Computed values

Q: What does r2SCAN+rVV10 give for the reaction Ru(C6H6)(chd) → C12H13Ru* + H* (by C-H scission; Ru(C6H6)(chd) = (benzene)(1,3-cyclohexadiene)ruthenium) at a full inhibitor layer of acetic acid (bound by AcOH → C2H3O2* + ½ H2; 7.6 per nm²), less one molecule per cell, on bare (0001) face of ruthenium (1.57 nm² cell)?
A: The Bader net atomic charge of the reacting Ru at the saddle point is 0.15 e, the Bader net atomic charge of the reacting C at the saddle point is -0.15 e and the Bader net atomic charge of the reacting H at the saddle point is -0.02 e.